| Compound | Space group | Case | Theory | Remark | Result |
|---|---|---|---|---|---|
| BaPdF6 | #148 | - | r2SCAN | has imaginary modes | min. phonon freq. (imag. as negative) -50 1/cm; highest phonon frequency ω_max 654 1/cm; frequency of the highest longitudinal optical (LO) mode at the Γ point 652 1/cm |
| ordered Cs0.5Li0.5Br | #129 | - | r2SCAN+rVV10 | - | F_vib(50 K) 20 meV per atom; F_vib(100 K) 12 meV per atom; F_vib(200 K) -19 meV per atom; F_vib(298 K) -61 meV per atom; F_vib(600 K) -234 meV per atom; F_vib(1000 K) -524 meV per atom |
| Sr2SnTe3 | Immm | electrons | HSE06+SOC | - | maximum power factor per unit relaxation time (PF/τ) at 300 K 22 ×10¹⁰ W/(m K² s); maximum power factor per unit relaxation time (PF/τ) at 600 K 55 ×10¹⁰ W/(m K² s); maximum power factor per unit relaxation time (PF/τ) at 900 K 89 ×10¹⁰ W/(m K² s) |
| ordered Hf0.5Ti0.5O2 | #119 | positive charge carriers (holes) | r2SCAN+SOC | - | S at carrier concentration 1e+18 cm⁻³ and T = 600 K 773 uV/K; S at carrier concentration 1e+19 cm⁻³ and T = 600 K 575 uV/K; S at carrier concentration 1e+20 cm⁻³ and T = 600 K 378 uV/K; S at carrier concentration 1e+21 cm⁻³ and T = 600 K 193 uV/K |
| ZnGaON | #26 | - | r2SCAN | - | average vibrational frequency of the zinc atoms 186 1/cm; average vibrational frequency of the gallium atoms 233 1/cm; average vibrational frequency of the oxygen atoms 433 1/cm; average vibrational frequency of the nitrogen atoms 598 1/cm |
| In2S3 | #141 | negative charge carriers (e⁻) | r2SCAN+SOC | - | maximum power factor divided by relaxation time at 900 K with a Seebeck coefficient magnitude of at least 100 μV/K 8.1 ×10¹⁰ W/(m K² s) |
| Mg3IrO6 | #148 | - | r2SCAN | - | avg. on-site spring constant k of Mg 143 N/m; avg. on-site spring constant k of Ir 791 N/m; avg. on-site spring constant k of O 223 N/m |
| Li6WN4 | #137 | 600 K | r2SCAN | - | cutoff frequency for 50% of the phonon heat transport 68 1/cm; cutoff frequency for 90% of the phonon heat transport 346 1/cm |
| HfPtSi | Pnma | Pt 4f core level, reference: platinum, in space group 225 | r2SCAN | - | Fermi-level-referenced binding energy (BE) 72.83 eV; BE shift 1.76 eV; initial-state component of the XPS chemical shift 0.96 eV; final-state contribution to the core-level shift 0.80 eV |
| Nb2PdS5 | #12 | - | r2SCAN+SOC | The undoped crystal's own electrons and holes change the coefficient by 10 μV/K or more up to 10²¹ per cm³ at 300 K, up to 10²¹ at 600 K and up to 10²¹ at 900 K, and the second set's often at heavier doping and lower temperature too. Those values, of which some even have their sign reversed, hang on the overlap, and on giving electrons and holes the same relaxation time. r2SCAN can close a real gap. HSE06 gives these bands no gap | intrinsic electron or hole concentration at 300 K 5e+20 cm⁻³; intrinsic electron or hole concentration at 600 K 6.3e+20 cm⁻³; intrinsic electron or hole concentration at 900 K 7.9e+20 cm⁻³ |
| MgTe | #216 | Mg 2p3/2 XPS peak | HSE06 | - | binding energy below the valence band edge 49.31 eV |
| Pb2Ge(SeO3)4 | P21/c | at 600 K | r2SCAN | - | cutoff frequency for 50% of the phonon heat transport 30 1/cm; cutoff frequency for 90% of the phonon heat transport 198 1/cm |
| LaIr4B4 | #86 | negative charge carriers (e⁻) | r2SCAN+SOC | The undoped crystal's own electrons and holes change the coefficient by 10 μV/K or more up to 10²¹ per cm³ at 300 K, up to 10²¹ at 600 K and up to 10²¹ at 900 K, and the second set's often at heavier doping and lower temperature too. Those values, of which some even have their sign reversed, hang on the overlap, and on giving electrons and holes the same relaxation time. r2SCAN can close a real gap. HSE06 gives these bands no gap | S at carrier concentration 1e+18 cm⁻³ and T = 300 K 4 uV/K; S at carrier concentration 1e+19 cm⁻³ and T = 300 K 4 uV/K; S at carrier concentration 1e+20 cm⁻³ and T = 300 K 5 uV/K; S at carrier concentration 1e+21 cm⁻³ and T = 300 K 6 uV/K |
| WAl12 | #204 | 300 K | r2SCAN | - | percentage ratio of third-order to harmonic forces under classical thermal sampling 18; 4ph percentage of the scattering rate of heat-carrying modes 6; off-diagonal contribution to lattice thermal conductivity in percent 7 |
| BaCu(PO4)F | P212121 | at 300 K | r2SCAN | - | κ_lat 1.7 W/(m K); kL (no isotope scattering) 1.7 W/(m K); κL at 100 nm grain size 1.4 W/(m K); phonon thermal diffusivity 0.74 mm²/s; isochoric heat capacity per unit volume 2.34 MJ/(m³ K); Cv-weighted anharmonic phonon linewidth as % of frequency 3.2 |
| L12 Pd3Sn | Pm-3m | at 300 K | r2SCAN | metallic, and in good metals electrons carry most of the heat; the lattice part leaves out scattering by electrons, so may be too high | κ_lat 3.6 W/(m K); kL (no isotope scattering) 3.6 W/(m K); κL at 100 nm grain size 3.1 W/(m K); phonon thermal diffusivity 1.4 mm²/s; isochoric heat capacity per unit volume 2.50 MJ/(m³ K); Cv-weighted anharmonic phonon linewidth as % of frequency 3.8 |